Simulation summary

[r2SCAN] SrZn5 in Pnma, (101) surface, ending in Sr over Zn: mean tensile surface stress (τ11 + τ22)/2 = 0.9 N/m
[r2SCAN+rVV10] Ba2ZnBi2 in Ibam, (130)-oriented surface, Ba termination above Bi and BaBi: mean tensile surface stress (τ11 + τ22)/2 = 0.3 N/m
[r2SCAN] Sr2InIrO6 in P21/c, (010)-oriented surface, O termination above O and SrO: mean tensile surface stress (τ11 + τ22)/2 = 0.0 N/m
[r2SCAN] Au2PdIn in P4/mmm, (100)-oriented surface, half a plane of AuIn termination above AuPd: mean tensile surface stress (τ11 + τ22)/2 = 1.7 N/m
[r2SCAN] CrNb3S6 in P6322, (0001)-oriented surface, half a plane of Cr termination above 3 S: mean tensile surface stress (τ11 + τ22)/2 = -0.5 N/m
[r2SCAN+rVV10] HgBeTe2 in I-42d, (110) surface, ending in Te over HgBe: mean tensile surface stress (τ11 + τ22)/2 = 0.4 N/m
[r2SCAN+rVV10] SrAgBi in P63/mmc, (10-12) surface, ending in AgBi over 2 Sr: mean tensile surface stress (τ11 + τ22)/2 = 0.7 N/m
[r2SCAN] NdRu2P2 in I4/mmm, (001)-oriented surface, half a plane of Nd termination above P: mean tensile surface stress (τ11 + τ22)/2 = 0.3 N/m